With HISS, we obtain for an O dangling bond (backed by one Si) with Cl in place of the O near the interface of SiO2 on Si0.75Ge0.25(110) strained to Si (z = 5.8 Å into amorphous SiO2, with z = 0 at interface 1) (remark: one site in one model; not checked against measurements) a passivation reaction energy (negative = exothermic) with Cl2 and O2 molecules as reservoirs, EF at mid-gap of Si0.75Ge0.25 of -0.22 eV.